First-principles data

1. Ba2AgAuP2 (space group P-6m2): r²SCAN+rVV10 average partial charge on barium by Bader partitioning 1.35 e, average partial charge on silver by Bader partitioning -0.15 e, average partial charge on gold by Bader partitioning -0.54 e, average partial charge on phosphorus by Bader partitioning -1.01 e